First-principles data

tetragonal Ag2HgGeTe4 [I-4, No. 82], +0.75% (001) biaxial strain / SG4 (remark: without LO-TO splitting) / ω_max(Γ): 207 cm^-1
LT-TiPtGe, -1% uniaxial strain parallel to [001] / hybrid DFT (HSE06) / calculated E_g (direct): 2.593 eV / energy relative to the unstrained structure: 0.695 meV atom⁻¹ / σ_uniaxial (tensile > 0): -1.341 GPa
orthorhombic NaScH4 [Cmcm, No. 63] / optB88-vdW (remark: doubtful) / hole effective mass (harmonic mean over directions): 1.405 m0
AlB2-type HfB2 [P6/mmm, No. 191] / RPA@r2SCAN / ΔH_f: -1.03 eV/atom; vs observed: formation enthalpy -80 kcal/mol (298 K)
tetragonal FeCd2Ag [P4/mmm, No. 123] / DFT (r2SCAN) / ΔH_f: 0.16 eV/atom
rhombohedral Ta2W4Ru [R-3m, No. 166] / DFT (r2SCAN) / ΔH_f: -0.11 eV/atom
monoclinic Mg6IrRh2Cu3 [C2/m, No. 12], P = 12 GPa / DFT (LDA) / near-Fermi-level density of states (DOS, window half-width ≈ 0.4 eV): 0.313 states/eV per atom
Zr3N4 [Fd-3m] / PBE0 / calculated energy band gap: 2.27 eV; vs observed: Zr3N4 (cubic Th3P4 type, I-43d): band gap 1.6 eV (direct; spectroscopy combined with theory, soft X-ray spectroscopy)
tetragonal YSi2NbO8 [I-4m2, No. 119] / hybrid DFT (HSE06) / calculated E_g (direct): 4.342 eV
rhombohedral Cu3C [R-3c, No. 167], in the unit cell of Ni3C / hybrid DFT (HSE06) / near-Fermi-level density of states (DOS, window half-width ≈ 0.4 eV): 0.362 states/eV per atom
monoclinic KZrO3 [C2/m, No. 12] / DFT (r2SCAN) / static dielectric constant: 12.5
orthorhombic WNi2 [Immm, No. 71] / SevenNet-l3i5 (machine-learned potential) / lowest q = 0 optical phonon frequency ν_opt (minus sign if imaginary): 105.4 cm^-1